Calculated properties

Task: estimate the TM result for a sheet of orthorhombic germanium diarsenide (Pbam) (layer count 1).
Answer: ionization energy 5.23 eV

Task: estimate the PBEsol+D3(BJ) result for orthorhombic strontium orthosilicate (001) (Fddd) (9.7 Å thick film).
Answer: ionization energy 5.50 eV

Task: estimate the HSE06 result for orthorhombic BeHgTe₃Zn (010) (Imm2) (8.5 Å thick film).
Answer: ionization energy 5.39 eV

Q: What does PBEsol give for tetragonal Ag₂BeSnTe₄ (100) (I-42m) (6.1 Å thick film)?
A: The ionization energy is 4.98 eV.

Q: What does r2SCAN give for the (010) surface of Sc2InAl2N5 (Imm2) (6.6 Å film)?
A: The ionization energy is 4.23 eV.

Task: estimate the HSEsol result for a sheet of monoclinic SSb₄Te₅ (Cm) (2-layer slab) (remark: doubtful).
Answer: ionization energy 4.76 eV

Q: What does r2SCAN give for monoclinic AsGaNa (001) (C2/m) (14.2 Å thick film)?
A: The ionization energy is 3.01 eV.

Q: What does HSE06 give for trigonal InO₃Si (11-20) (P-31m) (7.1 Å thick film)?
A: The ionization energy is 7.95 eV.

Q: What does HSE06 give for tetragonal Br₄Cl₂Cs₂Po (101) (I4/mmm) (12.5 Å thick film)?
A: The ionization energy is 6.92 eV.

Q: What does HSE06 give for scheelite-type calcium molybdate (001) (11.3 Å thick film)?
A: The ionization energy is 8.50 eV.

Q: What does r2SCAN give for monoclinic F₂O₄Pb₂S (001) (C2/c) (8.2 Å thick film)?
A: The ionization energy is 6.29 eV.

Task: estimate the r2SCAN+D3(BJ)-ATM result for monoclinic BaGaLiP₂ (100) (C2/m) (16.2 Å thick film).
Answer: ionization energy 3.32 eV